First-principles data

Compound  System  Functional  Remark  Result
CH3CHCH2* → CH3CCH2* + H* on the Al-terminated Ni2Al3(10-11) surface  -  harmonic transition-state theory on rev-vdW-DF2  this method missed its lab check on barriers  log10 of the forward rate constant in s⁻¹ (200 °C) 1.5; log10 of the forward rate constant in s⁻¹ (300 °C) 3.6; log10 of the forward rate constant in s⁻¹ (400 °C) 5.0; log10 of the backward rate constant in s⁻¹ (300 °C, per site at unit coverages) 6.1; log10 of the reaction probability per collision from the gas (300 °C) -0.5
reaction MoO(Cp)* → Mo(Cp)* + O* on Mo(321)  -  harmonic transition-state theory on RPBE//rev-vdW-DF2  an adsorbate's ring lies on the surface, and has nearly left its metal  log10 of the forward rate constant in s⁻¹ (200 °C) 7.2; log10 of the forward rate constant in s⁻¹ (300 °C) 8.2; log10 of the forward rate constant in s⁻¹ (400 °C) 8.9
the reaction HCOOH* → HCO* + OH* on Ru(10-15) precovered with 1.8 acac per nm²  1.69 nm² cell, acac: acetylacetonate  harmonic transition-state theory on r²SCAN+rVV10//rev-vdW-DF2  the same calculation in rev-vdW-DF2 missed its lab check on clean surfaces' barriers  log10 of the forward rate constant in s⁻¹ (200 °C) 9.1; log10 of the forward rate constant in s⁻¹ (300 °C) 9.9; log10 of the forward rate constant in s⁻¹ (400 °C) 10.5; log10 of the backward rate constant in s⁻¹ (300 °C, per site at unit coverages) 0.0
the reaction Rh(MeCp)(chd)* + H* → Rh(chd)* + MeCpH* on Rh(100)  MeCpH: 1-methylcyclopentadiene, chd: 1,3-cyclohexadiene  harmonic transition-state theory on optB88-vdW//rev-vdW-DF2  the same calculation in rev-vdW-DF2 missed its lab check on barriers; an adsorbed state has a lower form, perhaps behind a barrier; the path may rise further; only an estimate, as no saddle converged  log10 of the forward rate constant in s⁻¹ (200 °C, per site at unit coverages) 10.4; log10 of the forward rate constant in s⁻¹ (300 °C, per site at unit coverages) 10.8; log10 of the forward rate constant in s⁻¹ (400 °C, per site at unit coverages) 11.1
SiH4(ads) → SiH3(ads) + H(ads) on TiSi2(111) (C54 phase, Si termination, F precoverage 15.4 nm⁻²)  1.36 nm² of surface per periodic cell  harmonic transition-state theory on optB88-vdW//rev-vdW-DF2  the same calculation in rev-vdW-DF2 missed its lab check on clean surfaces' barriers; the surface itself rearranges; the layer rearranges into a lower form than its reference; the layer has a lower arrangement that the search missed; counts from the reactant's rearranged layer; may include a further rebuilding of the surface; the barrier may be too low, as DFT didn't follow the whole path  log10 of the forward rate constant in s⁻¹ (200 °C) -4.0; log10 of the forward rate constant in s⁻¹ (300 °C) -1.4; log10 of the forward rate constant in s⁻¹ (400 °C) 0.5
dissociation of adsorbed CHCHNCH into adsorbed CHCHN and CH on the Al-terminated NiAl(100) surface  -  harmonic transition-state theory on optB88-vdW//rev-vdW-DF2  the same calculation in rev-vdW-DF2 missed its lab check on barriers  log10 of the forward rate constant in s⁻¹ (200 °C) 7.0; log10 of the forward rate constant in s⁻¹ (300 °C) 8.1; log10 of the forward rate constant in s⁻¹ (400 °C) 8.9; log10 of the backward rate constant in s⁻¹ (300 °C, per site at unit coverages) -2.9
the reaction CH3CC* → CH2CC* + H* on Co/Si-terminated CoSi2(110)  -  harmonic transition-state theory on RPBE//rev-vdW-DF2  -  log10 of the forward rate constant in s⁻¹ (200 °C) -1.3; log10 of the forward rate constant in s⁻¹ (300 °C) 1.1; log10 of the forward rate constant in s⁻¹ (400 °C) 2.7; log10 of the backward rate constant in s⁻¹ (300 °C, per site at unit coverages) 4.6
dissociation of adsorbed AlH(CH3) into adsorbed AlH and CH3 on the (101) surface of θ-CuAl2, Al/Cu-terminated  -  harmonic transition-state theory on r²SCAN+rVV10//rev-vdW-DF2  the same calculation in rev-vdW-DF2 missed its lab check on barriers  log10 of the forward rate constant in s⁻¹ (200 °C) 5.9; log10 of the forward rate constant in s⁻¹ (300 °C) 7.0; log10 of the forward rate constant in s⁻¹ (400 °C) 7.9; log10 of the backward rate constant in s⁻¹ (300 °C, per site at unit coverages) 7.6
formation of SiH2N(CH3)2* and H* from SiH3N(CH3)2* on the Co/Si-terminated CoSi(100) slab with Cl preadsorbed at an areal density of 8.5 nm⁻²  1.17 nm² of surface per periodic cell  harmonic transition-state theory on optB88-vdW//rev-vdW-DF2  the same calculation in rev-vdW-DF2 missed its lab check on clean surfaces' barriers; the surface itself rearranges; the layer rearranges into a higher form than its reference, and a lower one may exist; may be too fast, as any rise to the separated fragments isn't counted  log10 of the forward rate constant in s⁻¹ (200 °C) 1.2; log10 of the forward rate constant in s⁻¹ (300 °C) 2.9; log10 of the forward rate constant in s⁻¹ (400 °C) 4.2
reaction Ir(C2H4)2(acac)* → Ir(C2H4)2* + acac* on Ir(211) precovered with 4.4 Al per nm²  1.82 nm² cell, acac: acetylacetonate  harmonic transition-state theory on r²SCAN+rVV10//rev-vdW-DF2  the same calculation in rev-vdW-DF2 missed its lab check on clean surfaces' barriers; an adsorbed state may be short-lived; the barrier may be far too high, as the path may not begin at the reactant's lowest pose; no saddle was found on the path; may be too fast, as any rise to the separated fragments isn't counted  log10 of the forward rate constant in s⁻¹ (200 °C) 9.5; log10 of the forward rate constant in s⁻¹ (300 °C) 10.6; log10 of the forward rate constant in s⁻¹ (400 °C) 11.4
reaction AlH2(acac)* → AlH(acac)* + H* on Al/Cu-terminated η2-CuAl(001) (axes b < c < a)  acac: acetylacetonate  harmonic transition-state theory on optB88-vdW//rev-vdW-DF2  the same calculation in rev-vdW-DF2 missed its lab check on barriers  log10 of the forward rate constant in s⁻¹ (200 °C) 7.4; log10 of the forward rate constant in s⁻¹ (300 °C) 8.4; log10 of the forward rate constant in s⁻¹ (400 °C) 9.2; log10 of the backward rate constant in s⁻¹ (300 °C, per site at unit coverages) 8.4; log10 of the reaction probability per collision from the gas (300 °C) 0.0
the reaction ZrCp2Cl2* + H* → ZrCpCl2* + CpH* on Si-terminated ZrSi2(021) (axes c < a < b)  -  harmonic transition-state theory on RPBE//rev-vdW-DF2  the barrier may be far too high, as the path may not begin at the reactant's lowest pose; DFT didn't follow the whole path  log10 of the forward rate constant in s⁻¹ (200 °C, per site at unit coverages) -3.3; log10 of the forward rate constant in s⁻¹ (300 °C, per site at unit coverages) -0.4; log10 of the forward rate constant in s⁻¹ (400 °C, per site at unit coverages) 1.6; log10 of the backward rate constant in s⁻¹ (300 °C, per site at unit coverages) -4.5
Rh(CO)2(ads) → Rh(CO)(ads) + CO(ads) on RhAl(110) (Al/Rh termination, Al precoverage 11.9 nm⁻²)  1.01 nm² of surface per periodic cell  harmonic transition-state theory on rev-vdW-DF2  this method missed its lab check on clean surfaces' barriers; the barrier may be too high, as the path starts above the reactants' lowest state  log10 of the forward rate constant in s⁻¹ (200 °C) 6.3; log10 of the forward rate constant in s⁻¹ (300 °C) 7.3; log10 of the forward rate constant in s⁻¹ (400 °C) 8.1
the reaction AlH3* → AlH2* + H* on Al/Ru-terminated RuAl(110)  -  harmonic transition-state theory on optB88-vdW//rev-vdW-DF2  the same calculation in rev-vdW-DF2 missed its lab check on barriers  log10 of the forward rate constant in s⁻¹ (200 °C) 12.2; log10 of the forward rate constant in s⁻¹ (300 °C) 12.4; log10 of the forward rate constant in s⁻¹ (400 °C) 12.5; log10 of the reaction probability per collision from the gas (300 °C) 0.0
reaction Hf(N(CH3)2)4(NH)* + H* → Hf(N(CH3)2)3(NH)* + HN(CH3)2* on Hf/N-terminated HfN(100)  -  harmonic transition-state theory on RPBE//rev-vdW-DF2  a much lower path may exist  log10 of the forward rate constant in s⁻¹ (200 °C, per site at unit coverages) -8.4; log10 of the forward rate constant in s⁻¹ (300 °C, per site at unit coverages) -4.6; log10 of the forward rate constant in s⁻¹ (400 °C, per site at unit coverages) -2.0; log10 of the backward rate constant in s⁻¹ (300 °C, per site at unit coverages) -6.6
reaction Si2Cl6* → 2 SiCl3* on Ni/Si-terminated NiSi(111) precovered with 1.9 dmap per nm²  1.54 nm² cell, dmap: 1-dimethylamino-2-propoxide  harmonic transition-state theory on rev-vdW-DF2  this method missed its lab check on clean surfaces' barriers; the layer has a lower arrangement that the search missed; only an estimate, as no saddle converged; may be too fast, as any rise to the separated fragments isn't counted  log10 of the forward rate constant in s⁻¹ (200 °C) 0.2; log10 of the forward rate constant in s⁻¹ (300 °C) 2.7; log10 of the forward rate constant in s⁻¹ (400 °C) 4.4; log10 of the reaction probability per collision from the gas (300 °C, if the layer doesn't block it) -9.8
the reaction AlH(CH3)2* → Al(CH3)2* + H* on Al/Ir-terminated IrAl(110) precovered with 3.9 Al per nm²  1.02 nm² cell  harmonic transition-state theory on r²SCAN+rVV10//rev-vdW-DF2  the same calculation in rev-vdW-DF2 missed its lab check on clean surfaces' barriers; it may split as it lands; no saddle was found on the path  log10 of the forward rate constant in s⁻¹ (200 °C) 10.5; log10 of the forward rate constant in s⁻¹ (300 °C) 11.2; log10 of the forward rate constant in s⁻¹ (400 °C) 11.8
SiCl2F* → SiClF* + Cl* on the Si-terminated Mo5Si3(110) surface  -  harmonic transition-state theory on RPBE//rev-vdW-DF2  -  log10 of the forward rate constant in s⁻¹ (200 °C) 11.3; log10 of the forward rate constant in s⁻¹ (300 °C) 11.6; log10 of the forward rate constant in s⁻¹ (400 °C) 11.8; log10 of the backward rate constant in s⁻¹ (300 °C, per site at unit coverages) 5.1
the reaction Al(CH3)2Cl* → Al(CH3)Cl* + CH3* on Al/Co-terminated CoAl(110) precovered with 14.3 Al per nm²  0.91 nm² cell  harmonic transition-state theory on optB88-vdW//rev-vdW-DF2  the same calculation in rev-vdW-DF2 missed its lab check on clean surfaces' barriers; it may split as it lands; may be too fast, as any rise to the separated fragments isn't counted  log10 of the forward rate constant in s⁻¹ (200 °C) 12.6; log10 of the forward rate constant in s⁻¹ (300 °C) 12.8; log10 of the forward rate constant in s⁻¹ (400 °C) 12.8
the reaction Ni(cyclo[CCHCHCHCH])(NO)* → Ni(NO)* + cyclo[CCHCHCHCH]* on Ni-terminated δ-Ni2Si(100) (axes b < a < c)  -  harmonic transition-state theory on r²SCAN+rVV10//rev-vdW-DF2  the same calculation in rev-vdW-DF2 missed its lab check on barriers; an adsorbate's ring lies on the surface, and has nearly left its metal  log10 of the forward rate constant in s⁻¹ (200 °C) 7.1; log10 of the forward rate constant in s⁻¹ (300 °C) 8.1; log10 of the forward rate constant in s⁻¹ (400 °C) 8.8